DFT results

AM05 run on (110)-oriented AgAu surface (space group Pmma, No. 51), 12.2 Å thick finished: DOS near E_F (about ±0.2 eV) = 0.287 states/eV per atom
HSE06 hybrid DFT run on ordered LiBSe0.5S1.5 (space group C2, No. 5) finished: average distance from Se to its 2 nearest neighbors = 2.078 angstrom, average distance from S to its 2 nearest neighbors = 1.929 angstrom
HSE06 hybrid DFT run on (110)-oriented ZnAgGd2 surface (space group P4/mmm, No. 123), 7.6 Å thick finished: WF = 3.36 eV
WC run on (100)-oriented CrLi2NaO4 surface (space group I-42m, No. 121), 5.0 Å thick finished: magnetic moment = 0.12 μB/atom